Simulation summary

With VASP (PBE), we obtain for Ge-containing Si(001) at −2% strain in equilibrium with a reservoir of As at Δμ = −0.3 eV a surface formation energy of 0.603 J m⁻², a chemical potential at which the surface clears of -0.886 eV, an averaged surface stress of 1.55 N/m, a distance in μ from phase coexistence of 0.59 eV and a segregation energy ΔE$_{seg}$ of -0.0704 eV.

Calculations on tin in silicon (001) under chlorine at Δμ = −0.05 eV with our DFT code (r2SCAN) yield a surface formation energy of 0.429 J m⁻², an averaged surface stress of 0.336 N/m, a distance in μ from phase coexistence of 0.95 eV and a segregation energy ΔE$_{seg}$ of -0.129 eV.

Calculations on Bi in Ge(001) at +2% strain under As at Δμ = −0.32 eV with DFT (r2SCAN) yield a surface formation energy of 0.753 J m⁻², a chemical potential at which the surface clears of -0.615 eV, a distance in μ from phase coexistence of 0.29 eV and a segregation energy ΔE$_{seg}$ of -1.87 eV.